First-principles data

Task: estimate the PBEsol result for a Ga₆SbAs₅(101̄0) slab (#157) (18.2 Å thick).
Answer: electron affinity 4.08 eV

Q: What does MACE-MPA-0 (machine-learned potential) give for Cu₃Co₂Pt₄ (#12)?
A: The bulk modulus is 194 GPa.

Q: What does LDA give for P substituting for N in YZr4N4 (I4/m) (1 in 16)?
A: The density of states within about 0.4 eV of the Fermi level is 0.352 states/eV per atom.

Q: What does r2SCAN give for a Zr₈N₂O(010) slab (#12) (3.8 Å thick)?
A: The work function is 3.17 eV.

Q: What does r2SCAN+D3(BJ) give for a sheet of ZrBrCl (R3m) (4 layers)?
A: The cleavage energy is 0.33 J/m2.

Task: estimate the r2SCAN+D3(BJ)-ATM result for an YAlCO(112̄0) slab (#166) (3.4 Å thick).
Answer: ionization energy 3.39 eV

Task: estimate the TM result for a RhPt₂Al₄(0001) slab (#166) (13.7 Å thick) (remark: doubtful: it includes the strain energy of another functional's geometry).
Answer: surface energy 1.70 J/m2

Q: What does r2SCAN give for a Sc₃Ru₂Al(110) slab (#123) (4.6 Å thick) (remark: doubtful)?
A: The density of states within about 0.2 eV of the Fermi level is 0.541 states/eV per atom.

Task: estimate the r2SCAN result for MgNi₄P₂ (#136).
Answer: density of states within about 0.4 eV of the Fermi level 0.511 states/eV per atom

Task: estimate the HSEsol result for a Sc₅Co₄Ga(110) slab (#123) (4.4 Å thick).
Answer: density of states within about 0.2 eV of the Fermi level 0.449 states/eV per atom, spin polarisation near the Fermi level -36.30 % and largest spin moment on one atom 1.756 μB

Q: What does HSE06 give for the neutral v_V defect in Nb₃VRu₄ (#123) (simulation box of 32 atoms)?
A: The density of states within about 0.4 eV of the Fermi level is 0.639 states/eV per atom.

Task: estimate the LDA result for InAl3Ga2Se5S (Cm).
Answer: hole mass (harmonic mean over directions) 0.341 m_e

Task: estimate the B1WC result for BaCa₂MgSe₄ (#63).
Answer: calculated widest gap near the Fermi level 2.813 eV and calculated gap between filled and empty levels 2.813 eV

Task: estimate the WC result for Sc₂BiSe (#12).
Answer: calculated band gap 0.00 eV

Q: What does MS-PBEl give for V₈Ru (#139) (remark: doubtful: it includes the strain energy of another functional's geometry)?
A: The energy of formation is -0.18 eV/atom.

Q: What does HSE03 give for the Mo_Ti defect in L21 TiPd₂Al (substitution level 1/8)?
A: The density of states within about 0.4 eV of the Fermi level is 0.589 states/eV per atom.

Q: What does optPBE-vdW give for the (100) surface of Pt2PdNi6 (P42/mnm) (11.5 Å film)?
A: The density of states within about 0.2 eV of the Fermi level is 1.611 states/eV per atom, the spin polarisation near the Fermi level is -68.32 % and the largest spin moment on one atom is 0.805 μB.

Task: estimate the MEAM (force field) result for a PtNi₈(101) slab (#139) (12.8 Å thick).
Answer: surface energy 1.84 J/m2

Task: estimate the PBEsol result for Cs₂LiSb (#63).
Answer: mean electron mass 0.19 m_e

Task: estimate the r2SCAN result for the (100) surface of W5Mo7 (C2/m) (6.7 Å film).
Answer: work function 4.85 eV

Task: estimate the HSE06 result for a CaAuIn(100) slab (#62) (3.6 Å thick) (remark: doubtful).
Answer: density of states within about 0.2 eV of the Fermi level 0.426 states/eV per atom

Q: What does HISS give for a (100) film of CaAl2Se4 (about 7 Å thick (on the ordered crystal's own axes))?
A: The calculated smallest direct gap is 4.364 eV.

Q: What does r2SCAN give for Cs3AlGa2Bi3H3 (R3)?
A: The density is 5.472 g/cm³, the mean distance to the nearest neighbour is 2.229 Å, the lattice constant a is 7.909 Å, the lattice constant c is 20.08 Å and the mean distance from Al to its nearest neighbour is 1.645 Å.

Q: What does PBEsol give for Mg₂InGa (#22)?
A: The volume is 20.7 Å³/atom.